DFT results

ordered In0.75Ga0.25Te0.25S0.75 (No. 6) was studied in DFT-PBEsol, where its calculated smallest direct gap equals 1.150 eV.